{"formula": "Ga19Sn2P15Sb6", "sg": "Cm", "case": "distant pair", "xc": "r2SCAN", "remark": "doubtful", "binding energy Eb of the defect pair (negative for attraction) [eV]": 0.103}
{"formula": "Ti2TaMo6", "sg": "C2/m", "case": "(010) surface, 6.6 Å film", "xc": "r2SCAN", "calculated VBM–CBM gap [eV]": 0.00}
{"formula": "Cd2HgZnTe4", "sg": "P-42m", "case": "indium atom occupying a zinc lattice site (InZn), substituted fraction x = 1/4", "xc": "r2SCAN+rVV10", "calculated largest Eg near the Fermi energy [eV]": 0.617, "calculated HOMO-LUMO gap [eV]": 0.000}
{"formula": "Sc5RuPd4", "sg": "P4/mmm", "case": "(110) surface, 6.9 Å film", "xc": "PET-OMat-S (machine-learned potential)", "surface formation energy [J m⁻²]": 1.27}
{"formula": "MnPtRhPd6", "sg": "Cm", "xc": "r2SCAN", "remark": "not the ground state", "electronic density of states near the Fermi level (within about 0.4 eV) [states/eV per atom]": 1.081, "degree of spin polarisation around EF [%]": -7.14, "maximum atom-resolved spin moment [Bohr magnetons]": 4.194, "E_mix (ref. MnRh2Pd6 and MnPt2Pd6, both C2/m) [meV per atom]": -0.180}
{"formula": "Ca6Pd2Ge", "sg": "P-62m", "case": "(10-10) slab, 20.1 Å slab", "xc": "BEEF-vdW", "remark": "doubtful: it includes the strain energy of another functional's geometry", "surface formation energy [J m⁻²]": 0.57}
{"formula": "bixbyite Ga2O3", "case": "neutral gallium vacancy defect (VGa) (site 2 of 2), 40 atoms per supercell", "xc": "PBEsol+D3(BJ)", "calculated largest Eg near the Fermi energy [eV]": 2.439, "calculated HOMO-LUMO gap [eV]": 0.000, "observed": "undoped Ga2O3 (β, monoclinic): band gap 4.6 eV (direct, approximate)"}
{"formula": "Ti3TaIn2C2", "sg": "P3m1", "case": "(11-20) slab, 4.7 Å slab", "xc": "r2SCAN", "surface formation energy [J m⁻²]": 2.31}